Calculated properties

Compound & Functional & Remark & Shortest bond from adsorbate Si to surface Ti [Å] & Shortest bond from adsorbate F to surface Ti [Å] & Shortest bond from adsorbate Cl to surface Ti [Å] & Longest F-Si bond length within the adsorbate [Å] & Longest Si-Cl bond length within the adsorbate [Å] \\
\hline
SiCl₂F₂* on Si/Ti-terminated Ti₅Si₃(0001) & rev-vdW-DF2 & the program warned about an electronic state & 2.68 & 2.08 & 2.36 & 1.75 & 2.54 \\